Relaxed structures from a DFT study of AlH3(N(CH3)3) adsorbed on Al/Rh-terminated RhAl(110) precovered with 3.0 CH2CHCH2 per nm²

They can include metastable forms and reference structures, such as a clean host or a free molecule. Learned potentials proposed many of the starting structures, and made any amorphous part.

A slab (Al33C12H27NRh32), relaxed in rev-vdW-DF2 with the first 32 atoms held:
105
Lattice="10.3569 0 0 -3.4523 9.7646 0 0 0 25" pbc="T T F"
Rh 0.863 1.221 6
Al 3.452 1.221 6
Rh 6.042 1.221 6
Al 8.631 1.221 6
Al 0 3.662 6
Rh 2.589 3.662 6
Al 5.178 3.662 6
Rh 7.768 3.662 6
Rh -0.863 6.103 6
Al 1.726 6.103 6
Rh 4.315 6.103 6
Al 6.905 6.103 6
Al -1.726 8.544 6
Rh 0.863 8.544 6
Al 3.452 8.544 6
Rh 6.042 8.544 6
Al 0 0 8.114
Rh 2.589 0 8.114
Al 5.178 0 8.114
Rh 7.768 0 8.114
Rh -0.863 2.441 8.114
Al 1.726 2.441 8.114
Rh 4.315 2.441 8.114
Al 6.905 2.441 8.114
Al -1.726 4.882 8.114
Rh 0.863 4.882 8.114
Al 3.452 4.882 8.114
Rh 6.042 4.882 8.114
Rh -2.589 7.324 8.114
Al 0 7.324 8.114
Rh 2.589 7.324 8.114
Al 5.179 7.324 8.114
Rh 0.87 1.217 10.202
Rh 6.055 1.209 10.211
Al 8.634 1.222 10.243
Rh 2.58 3.663 10.192
Al 5.183 3.665 10.247
Rh 7.754 3.671 10.2
Rh -0.852 6.098 10.198
Rh 4.321 6.104 10.223
Al -1.719 8.546 10.248
Rh 0.871 8.537 10.235
Rh 6.034 8.546 10.207
Al 3.452 1.211 10.254
Al 0.003 3.666 10.252
Al 1.729 6.093 10.252
Al 6.901 6.099 10.259
Al 3.458 8.538 10.259
Al 10.321 0.021 12.281
Al 5.108 0.066 12.295
Al 1.786 2.407 12.281
Al 6.964 2.418 12.289
Rh -0.835 2.466 12.344
Rh 4.336 2.488 12.348
Al 3.413 4.882 12.271
Al 8.595 4.911 12.27
Al 0.057 7.282 12.299
Al 5.249 7.304 12.322
Rh 7.768 0.002 12.441
Rh 6.037 4.847 12.439
Rh 0.851 4.857 12.415
Rh 2.634 7.313 12.419
Rh -2.547 7.351 12.353
Rh -0.903 9.734 12.435
H 8.001 0.132 14.111
H 2.805 7.072 14.125
Al 3.07 8.832 14.394
C -0.684 2.818 14.509
C 4.574 2.833 14.492
C 0.547 3.589 14.533
C 5.757 3.681 14.514
C -2.172 7.639 14.484
C -1.07 8.601 14.507
C 2.197 0.236 14.611
C 0.625 4.995 14.645
C 5.722 5.094 14.614
H 1.476 3.023 14.698
H 6.713 3.18 14.729
H -0.063 8.22 14.732
H 1.193 0.59 14.873
H 4.737 1.839 14.926
H 3.686 3.326 14.919
H 8.81 3.373 14.907
H 4.753 5.543 14.866
H -1.922 6.674 14.942
H 7.265 8.044 14.917
H 1.73 9.589 14.924
H 3.014 0.839 15.005
H -0.608 1.825 14.966
H 1.558 5.441 14.988
H -0.278 5.527 14.96
H 6.593 5.616 15.012
H 5.314 7.276 15.957
H 5.785 9 15.985
N 3.744 8.64 16.36
H 7.641 0.944 16.465
C 5.163 8.235 16.465
H 3.047 6.656 16.615
H 1.83 7.932 16.919
C 7.034 0.204 17.005
H 5.98 0.504 16.958
C 2.883 7.649 17.052
H 5.457 8.136 17.524
H 7.369 0.151 18.055
H 3.126 7.622 18.129

A slab (Al33C12H27NRh32), relaxed in rev-vdW-DF2 with the first 32 atoms held:
105
Lattice="10.3569 0 0 -3.4523 9.7646 0 0 0 25" pbc="T T F"
Rh 0.863 1.221 6
Al 3.452 1.221 6
Rh 6.042 1.221 6
Al 8.631 1.221 6
Al 0 3.662 6
Rh 2.589 3.662 6
Al 5.178 3.662 6
Rh 7.768 3.662 6
Rh -0.863 6.103 6
Al 1.726 6.103 6
Rh 4.315 6.103 6
Al 6.905 6.103 6
Al -1.726 8.544 6
Rh 0.863 8.544 6
Al 3.452 8.544 6
Rh 6.042 8.544 6
Al 0 0 8.114
Rh 2.589 0 8.114
Al 5.178 0 8.114
Rh 7.768 0 8.114
Rh -0.863 2.441 8.114
Al 1.726 2.441 8.114
Rh 4.315 2.441 8.114
Al 6.905 2.441 8.114
Al -1.726 4.882 8.114
Rh 0.863 4.882 8.114
Al 3.452 4.882 8.114
Rh 6.042 4.882 8.114
Rh -2.589 7.324 8.114
Al 0 7.324 8.114
Rh 2.589 7.324 8.114
Al 5.179 7.324 8.114
Rh 0.872 1.216 10.202
Rh 6.051 1.212 10.205
Al 8.632 1.222 10.242
Rh 2.581 3.664 10.196
Al 5.179 3.67 10.248
Rh 7.753 3.671 10.201
Rh -0.853 6.096 10.197
Rh 4.317 6.104 10.229
Al -1.725 8.546 10.248
Rh 0.869 8.54 10.229
Rh 6.03 8.55 10.212
Al 3.447 1.215 10.254
Al 0.003 3.667 10.252
Al 1.723 6.095 10.253
Al 6.895 6.104 10.259
Al 3.454 8.541 10.257
Al 10.311 0.031 12.297
Al 5.105 0.073 12.283
Al 1.768 2.411 12.289
Al 6.949 2.428 12.276
Rh -0.839 2.464 12.341
Al 3.394 4.887 12.289
Al 8.582 4.929 12.264
Al 0.045 7.296 12.286
Al 5.235 7.314 12.327
Rh 7.749 0.015 12.442
Rh 4.324 2.499 12.351
Rh 0.828 4.863 12.422
Rh 6.025 4.856 12.444
Rh 2.615 7.324 12.418
Rh -2.563 7.368 12.358
Rh -0.905 9.741 12.433
H 7.947 0.197 14.11
H 2.8 7.064 14.113
Al 3.069 8.828 14.401
C -0.65 2.777 14.502
C 4.663 2.793 14.489
C 5.819 3.683 14.507
C -0.268 4.18 14.524
C -2.082 7.61 14.477
C -0.997 8.596 14.488
C 2.239 0.224 14.612
C 1.052 4.666 14.648
C 5.737 5.091 14.624
H 6.793 3.217 14.719
H -1.082 4.9 14.687
H 0.019 8.235 14.701
H 1.23 0.548 14.889
H 4.864 1.802 14.91
H 0.116 2.119 14.933
H 8.725 2.574 14.945
H 3.768 3.249 14.938
H 4.757 5.508 14.888
H -1.793 6.654 14.931
H 7.361 7.991 14.94
H 3.044 0.847 15
H 1.826 3.953 14.954
H 6.596 5.638 15.015
H 1.202 5.686 15.002
H 1.745 9.552 14.999
H 5.432 7.332 15.8
H 5.818 9.074 15.894
N 3.817 8.588 16.336
C 5.258 8.255 16.362
H 7.618 0.903 16.526
H 3.226 6.561 16.522
H 1.966 7.762 16.94
C 3.037 7.524 17.014
C 7.068 0.11 17.051
H 6.001 0.36 17.058
H 5.604 8.119 17.402
H 7.447 0.025 18.084
H 3.327 7.458 18.077

A slab (Al33C12H27NRh32), relaxed in rev-vdW-DF2 with the first 32 atoms held:
105
Lattice="10.3569 0 0 -3.4523 9.7646 0 0 0 25" pbc="T T F"
Rh 0.863 1.221 6
Al 3.452 1.221 6
Rh 6.042 1.221 6
Al 8.631 1.221 6
Al 0 3.662 6
Rh 2.589 3.662 6
Al 5.178 3.662 6
Rh 7.768 3.662 6
Rh -0.863 6.103 6
Al 1.726 6.103 6
Rh 4.315 6.103 6
Al 6.905 6.103 6
Al -1.726 8.544 6
Rh 0.863 8.544 6
Al 3.452 8.544 6
Rh 6.042 8.544 6
Al 0 0 8.114
Rh 2.589 0 8.114
Al 5.178 0 8.114
Rh 7.768 0 8.114
Rh -0.863 2.441 8.114
Al 1.726 2.441 8.114
Rh 4.315 2.441 8.114
Al 6.905 2.441 8.114
Al -1.726 4.882 8.114
Rh 0.863 4.882 8.114
Al 3.452 4.882 8.114
Rh 6.042 4.882 8.114
Rh -2.589 7.324 8.114
Al 0 7.324 8.114
Rh 2.589 7.324 8.114
Al 5.179 7.324 8.114
Rh 0.854 1.222 10.192
Al 3.457 1.223 10.247
Rh 6.028 1.229 10.2
Rh 2.595 3.663 10.223
Rh 7.778 3.657 10.198
Rh -0.855 6.096 10.235
Rh 4.307 6.105 10.207
Al 6.911 6.104 10.248
Rh 0.876 8.532 10.211
Al 3.455 8.545 10.243
Rh 6.049 8.54 10.202
Al 8.634 1.225 10.252
Al 0.003 3.652 10.252
Al 5.175 3.658 10.259
Al 1.732 6.097 10.259
Al -1.727 8.534 10.254
Rh 2.609 0.047 12.348
Rh 7.795 0.025 12.344
Al 1.687 2.441 12.271
Al 6.869 2.47 12.27
Al -1.669 4.841 12.299
Al 3.523 4.862 12.322
Al 5.142 7.344 12.281
Al -0.071 7.39 12.295
Al -3.392 9.731 12.281
Al 1.785 9.742 12.289
Rh 4.311 2.406 12.439
Rh 9.481 2.416 12.415
Rh 0.907 4.872 12.419
Rh 6.083 4.91 12.354
Rh 2.589 7.325 12.441
Rh 7.728 7.293 12.435
H 1.079 4.631 14.125
H 2.824 7.454 14.111
Al 1.344 6.391 14.393
C 2.849 0.391 14.492
C 7.948 0.378 14.509
C 9.179 1.15 14.532
C 4.033 1.239 14.513
C 6.459 5.199 14.485
C 7.561 6.159 14.507
C 9.255 2.556 14.644
C 3.997 2.652 14.614
C 7.377 7.559 14.611
H 10.108 0.585 14.698
H 4.988 0.738 14.728
H -1.789 5.777 14.731
H 1.961 0.883 14.919
H 7.085 0.932 14.907
H 3.028 3.1 14.867
H 6.708 4.233 14.942
H 5.539 5.604 14.917
H 0.003 7.147 14.922
H 6.373 7.914 14.874
H -0.439 9.162 14.925
H -0.169 3.002 14.988
H 8.351 3.087 14.959
H 4.867 3.174 15.012
H -2.162 8.162 15.004
H 4.573 9.15 14.967
H 3.586 4.835 15.957
H 4.057 6.559 15.986
N 2.015 6.199 16.359
C 3.435 5.794 16.465
H 2.459 8.268 16.463
H 1.318 4.215 16.615
H 0.102 5.491 16.916
C 1.853 7.528 17.004
H 0.799 7.828 16.958
C 1.155 5.208 17.051
H 3.728 5.695 17.525
H 1.397 5.181 18.128
H 2.189 7.475 18.054

A slab (Al33C12H27NRh32), relaxed in rev-vdW-DF2 with the first 32 atoms held:
105
Lattice="10.3569 0 0 -3.4523 9.7646 0 0 0 25" pbc="T T F"
Rh 0.863 1.221 6
Al 3.452 1.221 6
Rh 6.042 1.221 6
Al 8.631 1.221 6
Al 0 3.662 6
Rh 2.589 3.662 6
Al 5.178 3.662 6
Rh 7.768 3.662 6
Rh -0.863 6.103 6
Al 1.726 6.103 6
Rh 4.315 6.103 6
Al 6.905 6.103 6
Al -1.726 8.544 6
Rh 0.863 8.544 6
Al 3.452 8.544 6
Rh 6.042 8.544 6
Al 0 0 8.114
Rh 2.589 0 8.114
Al 5.178 0 8.114
Rh 7.768 0 8.114
Rh -0.863 2.441 8.114
Al 1.726 2.441 8.114
Rh 4.315 2.441 8.114
Al 6.905 2.441 8.114
Al -1.726 4.882 8.114
Rh 0.863 4.882 8.114
Al 3.452 4.882 8.114
Rh 6.042 4.882 8.114
Rh -2.589 7.324 8.114
Al 0 7.324 8.114
Rh 2.589 7.324 8.114
Al 5.179 7.324 8.114
Rh 0.849 1.23 10.201
Rh 6.034 1.223 10.196
Al 8.631 1.229 10.248
Rh 2.599 3.655 10.197
Rh 7.769 3.663 10.229
Rh -0.875 6.109 10.212
Al 1.727 6.105 10.248
Rh 4.321 6.099 10.229
Al -1.725 8.546 10.242
Rh 0.872 8.539 10.202
Rh 6.051 8.535 10.204
Al 3.455 1.226 10.252
Al -0.009 3.663 10.259
Al 5.176 3.653 10.253
Al 6.907 6.099 10.257
Al 3.447 8.538 10.254
Rh 2.613 0.023 12.341
Al 6.847 2.446 12.289
Al 1.678 2.488 12.264
Al -1.668 4.873 12.327
Al 3.498 4.854 12.286
Al -0.045 7.355 12.297
Al 5.105 7.397 12.283
Al 1.768 9.734 12.289
Al -3.408 9.752 12.276
Rh 7.777 0.058 12.35
Rh 4.281 2.421 12.422
Rh 9.478 2.415 12.444
Rh 0.891 4.927 12.358
Rh 6.068 4.882 12.418
Rh 2.547 7.3 12.433
Rh 7.749 7.339 12.441
H 6.251 4.624 14.114
H -2.415 7.526 14.109
Al 6.522 6.387 14.4
C 2.804 0.34 14.501
C 8.12 0.352 14.488
C 9.276 1.243 14.506
C 3.194 1.741 14.524
C 1.372 5.171 14.477
C 2.457 6.156 14.488
C 4.517 2.22 14.647
C 9.192 2.652 14.624
C 2.244 7.548 14.612
H -0.107 0.779 14.717
H 2.384 2.466 14.691
H 3.473 5.794 14.7
H 1.822 0.142 14.945
H 7.226 0.805 14.94
H 5.287 1.501 14.949
H 8.212 3.067 14.889
H 1.659 4.215 14.931
H 0.458 5.554 14.941
H 1.235 7.874 14.89
H 4.873 9.125 14.907
H 0.113 9.442 14.932
H -0.307 3.199 15.014
H 4.674 3.238 15.001
H 5.196 7.11 14.995
H 3.05 8.17 14.999
H -1.471 4.896 15.798
H -1.088 6.639 15.885
N 7.27 6.151 16.334
C -1.645 5.821 16.358
H 6.683 4.124 16.527
H -2.741 8.232 16.518
H 5.422 5.323 16.944
C 6.493 5.088 17.017
C 7.068 7.439 17.046
H 6 7.687 17.055
H -1.296 5.689 17.397
H 6.787 5.024 18.079
H 7.449 7.356 18.078

A slab (Al33C12H27NRh32), relaxed in rev-vdW-DF2 with the first 32 atoms held:
105
Lattice="10.3569 0 0 -3.4523 9.7646 0 0 0 27.5" pbc="T T F"
Rh 0.863 1.221 6
Al 3.452 1.221 6
Rh 6.042 1.221 6
Al 8.631 1.221 6
Al 0 3.662 6
Rh 2.589 3.662 6
Al 5.178 3.662 6
Rh 7.768 3.662 6
Rh -0.863 6.103 6
Al 1.726 6.103 6
Rh 4.315 6.103 6
Al 6.905 6.103 6
Al -1.726 8.544 6
Rh 0.863 8.544 6
Al 3.452 8.544 6
Rh 6.042 8.544 6
Al 0 0 8.114
Rh 2.589 0 8.114
Al 5.178 0 8.114
Rh 7.768 0 8.114
Rh -0.863 2.441 8.114
Al 1.726 2.441 8.114
Rh 4.315 2.441 8.114
Al 6.905 2.441 8.114
Al -1.726 4.882 8.114
Rh 0.863 4.882 8.114
Al 3.452 4.882 8.114
Rh 6.042 4.882 8.114
Rh -2.589 7.324 8.114
Al 0 7.324 8.114
Rh 2.589 7.324 8.114
Al 5.179 7.324 8.114
Rh 0.859 1.217 10.206
Rh 6.03 1.231 10.204
Rh 7.8 3.638 10.198
Rh 2.599 3.653 10.203
Rh -0.837 6.083 10.181
Rh 4.285 6.129 10.198
Al 6.906 6.109 10.233
Al -1.737 8.53 10.25
Rh 0.865 8.54 10.201
Rh 6.011 8.561 10.187
Al 3.454 1.223 10.27
Al 8.634 1.221 10.265
Al -0.009 3.658 10.282
Al 5.182 3.674 10.251
Al 1.726 6.106 10.266
Al 3.453 8.534 10.283
Rh 6.062 4.913 12.237
Rh 7.755 7.305 12.244
Al 1.676 2.481 12.29
Al 6.856 2.51 12.305
Al 3.529 4.874 12.298
Al -0.082 7.355 12.323
Al -3.401 9.695 12.335
Al 1.767 9.73 12.292
Rh 2.625 0.039 12.373
Rh 7.783 0.034 12.365
Rh 4.3 2.433 12.443
Rh 9.481 2.402 12.436
Al -1.723 4.902 12.396
Rh 0.885 4.915 12.37
Rh 2.566 7.302 12.432
Al 5.202 7.331 12.449
C 2.907 0.425 14.505
C 7.908 0.422 14.507
C 3.263 1.841 14.502
C 8.362 1.8 14.511
C 1.143 5.216 14.518
C 2.324 6.059 14.518
C -0.643 2.204 14.627
C 4.581 2.347 14.641
C 2.314 7.469 14.619
H 2.441 2.546 14.693
H 7.599 2.575 14.687
H 3.291 5.567 14.708
H 6.915 0.277 14.946
H 0.078 1.44 14.934
H 0.248 5.709 14.923
H 1.364 7.934 14.908
H 5.187 9.477 14.911
H 0.26 9.557 14.904
H 1.955 0.19 14.993
H 5.356 1.643 14.96
H -0.441 3.206 15.004
H 4.72 3.366 15.008
H 1.303 4.238 14.982
H 3.205 7.949 15.018
H -2.209 6.317 15.135
H 6.789 5.258 15.542
C 7.761 5.625 15.898
H 7.195 8.837 15.883
H 8.459 4.776 16.023
H 5.068 7.146 16.163
H -1.06 7.553 16.885
Al 6.307 7.91 16.86
N 7.59 6.344 17.183
C -1.457 6.864 17.642
H 6.046 5.065 17.848
H -0.746 6.033 17.79
C 7.021 5.429 18.199
H 7.695 4.57 18.359
H 6.085 8.456 18.358
H -1.591 7.406 18.587
H 6.883 5.972 19.142

A slab (Al33C12H27NRh32), relaxed in rev-vdW-DF2 with the first 32 atoms held:
105
Lattice="10.3569 0 0 -3.4523 9.7646 0 0 0 27.5" pbc="T T F"
Rh 0.863 1.221 6
Al 3.452 1.221 6
Rh 6.042 1.221 6
Al 8.631 1.221 6
Al 0 3.662 6
Rh 2.589 3.662 6
Al 5.178 3.662 6
Rh 7.768 3.662 6
Rh -0.863 6.103 6
Al 1.726 6.103 6
Rh 4.315 6.103 6
Al 6.905 6.103 6
Al -1.726 8.544 6
Rh 0.863 8.544 6
Al 3.452 8.544 6
Rh 6.042 8.544 6
Al 0 0 8.114
Rh 2.589 0 8.114
Al 5.178 0 8.114
Rh 7.768 0 8.114
Rh -0.863 2.441 8.114
Al 1.726 2.441 8.114
Rh 4.315 2.441 8.114
Al 6.905 2.441 8.114
Al -1.726 4.882 8.114
Rh 0.863 4.882 8.114
Al 3.452 4.882 8.114
Rh 6.042 4.882 8.114
Rh -2.589 7.324 8.114
Al 0 7.324 8.114
Rh 2.589 7.324 8.114
Al 5.179 7.324 8.114
Rh 0.831 1.244 10.204
Al 3.457 1.224 10.238
Rh 6.07 1.194 10.184
Rh 2.564 3.676 10.185
Rh 7.77 3.658 10.205
Rh -0.871 6.108 10.2
Rh 4.306 6.105 10.204
Rh 0.898 8.525 10.2
Rh 6.054 8.538 10.201
Al 8.634 1.225 10.269
Al 5.17 3.644 10.252
Al 0.004 3.651 10.284
Al 1.733 6.106 10.267
Al 6.908 6.105 10.269
Al 3.449 8.539 10.287
Al -1.715 8.55 10.256
Rh 2.618 0.02 12.242
Rh 4.311 2.413 12.251
Al 6.83 2.459 12.316
Al -1.658 4.849 12.302
Al 3.529 4.814 12.327
Al -0.033 7.372 12.306
Al 5.141 7.352 12.29
Al -3.367 9.739 12.315
Al 5.187 0.004 12.434
Rh 7.82 0.028 12.376
Al 1.756 2.44 12.423
Rh 0.896 4.924 12.369
Rh 6.083 4.92 12.371
Rh 7.768 7.299 12.441
Rh 9.474 2.415 12.451
Rh 2.585 7.283 12.454
C 8.068 0.385 14.52
C 1.2 5.235 14.51
C 6.287 5.36 14.503
C 2.33 6.157 14.531
C 7.509 6.163 14.514
C 9.21 1.287 14.552
C 9.112 2.696 14.623
C 2.213 7.564 14.628
C 7.548 7.572 14.637
H -1.914 5.621 14.726
H -0.168 0.843 14.782
H 3.31 5.715 14.758
H 7.144 0.834 14.909
H 8.128 3.114 14.862
H 5.419 5.911 14.893
H 1.228 7.974 14.878
H 6.619 8.074 14.926
H -0.405 3.256 15.032
H 1.432 4.259 14.952
H 6.383 4.392 15.008
H 0.288 5.665 14.95
H -1.904 8.045 15.023
H 4.809 9.182 14.995
H 3.043 8.126 15.052
H 4.245 2.586 15.403
H 4.875 0.925 15.639
H 3.131 1.242 15.818
C 4.134 1.656 15.991
H 5.788 3.434 17.139
H 6.438 1.761 17.291
N 4.334 1.902 17.439
H 3.368 3.804 17.377
C 5.684 2.468 17.665
H 2.311 2.406 17.782
H 1.935 9.064 17.753
C 3.305 2.849 17.928
H -0.765 9.426 17.973
Al 4.168 0.103 18.443
H 5.84 2.62 18.741
H 3.46 3.033 18.999
H 4.362 0.587 19.961

A slab (Al32C9H15Rh32), relaxed in rev-vdW-DF2 with the first 32 atoms held:
88
Lattice="10.3569 0 0 -3.4523 9.7646 0 0 0 25" pbc="T T F"
Rh 0.863 1.221 6
Al 3.452 1.221 6
Rh 6.042 1.221 6
Al 8.631 1.221 6
Al 0 3.662 6
Rh 2.589 3.662 6
Al 5.178 3.662 6
Rh 7.768 3.662 6
Rh -0.863 6.103 6
Al 1.726 6.103 6
Rh 4.315 6.103 6
Al 6.905 6.103 6
Al -1.726 8.544 6
Rh 0.863 8.544 6
Al 3.452 8.544 6
Rh 6.042 8.544 6
Al 0 0 8.114
Rh 2.589 0 8.114
Al 5.178 0 8.114
Rh 7.768 0 8.114
Rh -0.863 2.441 8.114
Al 1.726 2.441 8.114
Rh 4.315 2.441 8.114
Al 6.905 2.441 8.114
Al -1.726 4.882 8.114
Rh 0.863 4.882 8.114
Al 3.452 4.882 8.114
Rh 6.042 4.882 8.114
Rh -2.589 7.324 8.114
Al 0 7.324 8.114
Rh 2.589 7.324 8.114
Al 5.179 7.324 8.114
Rh 0.863 1.217 10.204
Rh 6.016 1.234 10.186
Rh 2.581 3.666 10.197
Rh 7.757 3.664 10.202
Rh -0.85 6.096 10.198
Rh 4.351 6.084 10.198
Al 3.458 8.547 10.238
Rh 6.07 8.517 10.184
Rh 0.833 8.567 10.204
Al 3.457 1.208 10.283
Al 8.621 1.201 10.253
Al 0.004 3.662 10.266
Al 5.185 3.664 10.265
Al 1.738 6.109 10.254
Al 6.901 6.098 10.285
Al -1.722 8.548 10.268
Rh 2.62 7.341 12.241
Al 10.28 0.015 12.316
Al 1.793 2.404 12.297
Al 6.981 2.369 12.324
Al 3.42 4.93 12.296
Al 8.596 4.908 12.282
Al 0.086 7.295 12.309
Rh 4.31 9.733 12.253
Rh -0.823 2.476 12.366
Rh 4.347 2.478 12.366
Rh 6.041 4.843 12.446
Rh 0.866 4.856 12.431
Rh -2.536 7.345 12.371
Al 5.187 7.331 12.443
Rh -0.884 9.737 12.444
Al 1.758 9.761 12.432
C 4.605 2.809 14.507
C -0.658 2.918 14.499
C 0.584 3.686 14.503
C 5.764 3.69 14.523
C -2.294 7.691 14.514
C -1.157 8.599 14.543
C 2.188 0.244 14.614
C 0.663 5.096 14.626
C 5.702 5.101 14.621
H 1.503 3.117 14.707
H 6.729 3.209 14.74
H -0.175 8.162 14.771
H 1.199 0.652 14.853
H 3.702 3.274 14.931
H 8.844 3.5 14.872
H -0.248 5.622 14.928
H 4.737 5.553 14.876
H 7.136 8.126 14.911
H 3.022 0.807 15.031
H 4.801 1.831 14.959
H -0.601 1.952 15.01
H 1.584 5.544 15.002
H 6.561 5.631 15.031
H -2.084 6.72 14.977
